Y₄ScTe₅ [I4/m] by r2SCAN+rVV10 => dip position in the reflection spectrum 480 nm, reflectance at the local minimum of the reflection spectrum 10 %
Pd2Cu2Ag2Au [C2/m] by DFT-r2SCAN => σ_abs/V for a small spherical nanoparticle in water at λ = 400–700 nm 22 μm²/μm³, σ_abs/V for a small spherical nanoparticle in water at λ = 700–1350 nm 5.0 μm²/μm³
CuCoO₂ delafossite by r2SCAN+U shifted to the HSE06 gap => theoretical absorption onset relative to the band gap 0.78 eV, threshold energy for direct absorption of 10 per micrometer 3.22 eV, coefficient of direct absorption for 589 nm light 0.00 per μm, ideal solar conversion efficiency of a 0.5 micron thick PV cell without phonon-assisted absorption 2.0 %
ZnTiNb2O8 [P2] by DFT-r2SCAN => elastic tensor component C46 -0.3 GPa
Ti₂ZnGa₃ [Cmmm] by DFT-r2SCAN => ρ × λ (worst axis) 18.0 ×10⁻¹⁶ Ω m²
ScMo₂O₆ [P2₁] by r2SCAN+U => electron density-of-states effective mass 4.8 m_0, CB effective density of states at 300 K 2.6e+20 per cm³, energy difference from the first conduction band to the next with the same spin 0.00 eV, effective mass (holes) 1.6 m_0, density of states effective mass of holes 2.6 m_0, valence-band effective DOS at 300 K 1.1e+20 per cm³
ZrRu₂ [P6₃/mmc] by DFT-r2SCAN => unscreened Drude plasma energy 2.96 eV, smallest eigenvalue of the unscreened plasma frequency tensor 2.67 eV, ħω of the lowest plasmon 10.11 eV, −ε1/ε2 at 633 nm 0.24, solar absorptance of an opaque sample 32 %, visible light transmittance of a 10 nm film 11 %
Li3Ca2PaS6 [C2/m] by DFT-HSE06 => theoretical band gap 3.38 eV
Y₂CoSn₃ [Cm] by DFT-r2SCAN => average Y Bader charge 1.55 e, average Co Bader charge -0.74 e, average Sn Bader charge -0.78 e
Zr₂Fe₂Ga [P4/mbm] by DFT-r2SCAN => interband ε2 averaged over 800–2500 nm 44
CeFe₂Cl₈ [C2/m] by r2SCAN+U+rVV10 => electric field gradient Vzz at Fe 11.2 ×10²¹ V/m², Fe quadrupolar asymmetry parameter ηQ 0.35
AgAu₂In₂ [P4/mbm] by DFT-r2SCAN => 4d orbital population per Ag atom (occupied states) 9.9, mean energy of the filled silver 4d states measured from the Fermi level -4.68 eV, 5d orbital population per Au atom (occupied states) 9.6, mean energy of the filled gold 5d states measured from the Fermi level -5.10 eV, 5s orbital population per In atom (occupied states) 1.4, mean energy of the filled indium 5s states measured from the Fermi level -5.53 eV
Ca3MgO4 [Cmmm] by r2SCAN + SOC => magnitude of the valence-band spin splitting 0.00 meV, spin-splitting parameter α of the valence band 0.00 eV Å, CB spin splitting 0.00 meV, spin-splitting coefficient αCB 0.00 eV Å
La2CuGa3 [P-6m2] by DFT-r2SCAN => reflectance at 450 nm 42 %, reflectance at 550 nm 47 %, reflectance at 633 nm 50 %, reflectance at 650 nm 52 %
Zn₂Mn₉O₁₃ [P-1] by r2SCAN+U => ΔEf -1.95 eV atom⁻¹
CuGeIrS4 [Imma] by DFT-r2SCAN => elastic tensor component C11 182 GPa, elastic tensor component C12 57.9 GPa, elastic tensor component C13 73.1 GPa, elastic tensor component C22 206 GPa, elastic tensor component C23 76.8 GPa, elastic tensor component C33 167 GPa
Sr3Pd2Sn4 [C2/m] by DFT-r2SCAN => DOS(EF) 0.24 per eV per atom
Ti5Ru6Sn [Immm] by DFT-r2SCAN => average Ti Bader charge 1.48 e, average Ru Bader charge -1.29 e, average Sn Bader charge 0.33 e
La3Mo2N6 [I4/mmm] by DFT-r2SCAN => shortest Mo–N bond length 1.93 Å, shortest La–N bond length 2.47 Å
Ni₅Pd₂Pt₅ [C2/m] by DFT-r2SCAN => average atomic basin volume of nickel from Bader analysis 10.2 Å3, average atomic basin volume of palladium from Bader analysis 14.4 Å3, average atomic basin volume of platinum from Bader analysis 16.4 Å3
C₁₄H₁₂Ag₂N₈S₂ [Aea2] by r2SCAN+rVV10 => energy separation between the two highest valence bands 0.13 eV
Y₄Rh₃Ga [Pmm2] by DFT-r2SCAN => bandwidth of hyperbolic dispersion 0.00 eV, interband ε2 averaged over 800–2500 nm 46
Ti5Mn2Ga [I4/mmm] by DFT-r2SCAN => average Ti Bader charge 0.91 e, average Mn Bader charge -1.44 e, average Ga Bader charge -1.67 e
La₅Ga₂Si [I4/mcm] by DFT-r2SCAN => atomic volume 29.3 Å^3/atom
TaI₂Br₂ [Immm] by r2SCAN+rVV10 => hole effective mass along a 3.4 m_0, m*h,∥c 16 m_0, hole effective mass along [010] 42 m_0
Ba₂Au₃Zn₄Bi [P-4m2] by DFT-r2SCAN => atomic volume 23.8 Å^3/atom
RhBi [Pnma] by DFT-r2SCAN => average atomic basin volume of rhodium from Bader analysis 18.7 Å3, average atomic basin volume of bismuth from Bader analysis 22.4 Å3
CaAgZnGe2 [I-4m2] by DFT-r2SCAN => electric field gradient Vzz at Ca 0.62 ×10²¹ V/m², Ca quadrupolar asymmetry parameter ηQ 0.00, Ca NQCC (absolute value) 0.607 MHz, highest-frequency Ca NQR line 0.130 MHz, electric field gradient Vzz at Ag -4.21 ×10²¹ V/m², Ag quadrupolar asymmetry parameter ηQ 0.00
Y₂Mg₃Cu₂ [C2/m] by DFT-r2SCAN => elastic tensor component C11 73.0 GPa, elastic tensor component C12 53.4 GPa, elastic tensor component C13 36.6 GPa, elastic tensor component C22 68.6 GPa, elastic tensor component C23 52.3 GPa, elastic tensor component C33 77.2 GPa
Ag3Au12Al [P4/mmm] by DFT-r2SCAN => electric field gradient Vzz at Al -0.24 ×10²¹ V/m², Al quadrupolar asymmetry parameter ηQ 0.00, Al NQCC (absolute value) 0.837 MHz, highest-frequency Al NQR line 0.251 MHz
La₂Co₄GeSi₃ [P4mm] by DFT-r2SCAN => electric field gradient Vzz at Ge 8.39 ×10²¹ V/m², Ge quadrupolar asymmetry parameter ηQ 0.12, Ge NQCC (absolute value) 39.8 MHz, highest-frequency Ge NQR line 6.62 MHz
SrY2Ga6 [P6/mmm] by DFT-r2SCAN => σ_abs/V for a small spherical nanoparticle in water at λ = 400–700 nm 15 μm²/μm³, σ_abs/V for a small spherical nanoparticle in water at λ = 700–1350 nm 6.4 μm²/μm³